MACE-MPA-0+D3(BJ) (machine-learned potential) gives As₄Bi₄SSe₈Te₃ in Pm a volume of 26.7 Å³ per atom. DFT-PBEsol predicts that Bi₃Sb₂Te₂ in C2/m has a volume of 33.9 Å³ per atom. DFT-r2SCAN predicts that AgInTe₃Zn in Cm has a volume of 32.1 Å³ per atom. rMS-RPBEl gives AlCeCu in P6̄2m (remark: doubtful) a volume of 19.7 Å³ per atom. DFT-r2SCAN predicts that La8Sb2Te4SeS in C2/m has a volume of 32.7 Å³ per atom. DFT-r2SCAN predicts that Al₃Ba₂H₃RaSi₃ in R3 has a volume of 21.6 Å³ per atom. Stillinger-Weber (force field) gives Cd4S3Se in Cm a volume of 25.5 Å³ per atom. DFT-PBEsol predicts that Au₆In₂Sn in C2/m has a volume of 19.1 Å³ per atom.